Computed values

## CHCHC adsorbed on Al-terminated γ-TiAl(110)
rev-vdW-DF2 results
nearest-neighbour C_ads–Ti_surf distance: 2.07 Å
nearest-neighbour C_ads–Al_surf distance: 2.06 Å
maximum C–C bond distance in the adsorbate: 1.47 Å
longest C-H bond length in the adsorbate: 1.11 Å

## diamond cubic Si in Fd-3m, interstitial Zr, net spin 2 μB at charge +2 and 3 μB at charge +1
r²SCAN results
remark: the spin is unsure; this method missed its lab check
(+1/+2) charge transition level above the VBM: 0.03 eV
(+1/+2) charge transition level below the CBM: 0.74 eV
experimental value: Si (Fd-3m): defect level above the valence band = 0.32 eV (single crystal, for Zr, double donor, interstitial, DLTS)